hybrid DFT (HSE06) gives FeBaRb2O4 (I-4) a sizes of the largest moments within atomic spheres (Fe) of 3.04 μB and a sizes of the largest moments within atomic spheres (O) of 0.12 μB.
DFT (r2SCAN) gives Ag4SbS4 (Cmcm) a unscreened plasma energy of free electrons of 2.54 eV, a least unscreened plasma energy over polarisations of 0.34 eV, a lowest plasmon of 14.06 eV, a sunlight absorbed by an opaque piece of 69 %, a daylight through a 10 nm film of 64 % and a width of hyperbolic range of 0.63 eV.
r²SCAN+rVV10 predicts that C6H4Cu2N4S2 (P21/c) has an electron density of states mass of 8.8 m_e, an effective density of conduction states at 300 K of 6.6e+20 per cm³, a distance to the next conduction band of 0.00 eV, a hole mass of 1.9 m_e, a hole density of states mass of 3.5 m_e and an effective density of valence states at 300 K of 1.7e+20 per cm³.
DFT (r2SCAN) gives NpO5As (C2/c) a volume of 16.1 Å³ per atom.
r²SCAN+rVV10 predicts that RbBa4Sb3O (I4/mcm) has a gap slope with pressure of -27.5 meV/GPa, a calculated gap slope with log volume of 0.77 eV, a calculated least direct gap slope with log volume of 0.34 eV and a hydrostatic bulk modulus of 28.1 GPa.
DFT (r2SCAN) gives NbTeO5 (P1) a gap slope with pressure of -7.4 meV/GPa, a calculated gap slope with log volume of 0.74 eV and a hydrostatic bulk modulus of 100 GPa.
r²SCAN+rVV10 predicts that HgAg2Cs3Cl9 (P-3m1) has an electrons per atom (filled shells, Cs 5p) of 6.0, a band centre from the Fermi level (filled shells, Cs 5p) of -6.74 eV, an electrons per atom (filled shells, Ag 4d) of 9.6, a band centre from the Fermi level (filled shells, Ag 4d) of -3.44 eV, an electrons per atom (filled shells, Hg 5d) of 9.9 and a band centre from the Fermi level (filled shells, Hg 5d) of -6.25 eV.
DFT (r2SCAN) predicts that W2LaGe2C (P4/mmm) has a states at Fermi level with spin-orbit coupling of 0.37 per eV per atom.
DFT (r2SCAN) gives Au5Rh2La4 (P2/m) an interband ε2 (0.5 eV) of 68, an interband ε2 (0.75 eV) of 40, an interband ε2 (1 eV) of 32, an interband ε2 (1.25 eV) of 26, an interband ε2 (1.5 eV) of 21 and an interband ε2 (2 eV) of 16.
DFT (r2SCAN) gives Rb6HgO4 (P63mc) an electrons per atom (filled shells, Rb 4p) of 6.0, a band centre from the valence band top (filled shells, Rb 4p) of -10.80 eV, an electrons per atom (filled shells, Hg 5d) of 9.9, a band centre from the valence band top (filled shells, Hg 5d) of -5.22 eV, an electrons per atom (filled shells, O 2p) of 5.3 and a band centre from the valence band top (filled shells, O 2p) of -0.54 eV.
r²SCAN+rVV10 gives Ba4RhI2Cl (P2/m) a nearest neighbours (Ba–Rh) of 2.92 Å, a nearest neighbours (Ba–Cl) of 3.19 Å and a nearest neighbours (Ba–I) of 3.51 Å.
DFT (r2SCAN) predicts that AgTeO4 (C2/c) has an energy of formation of -0.64 eV per atom.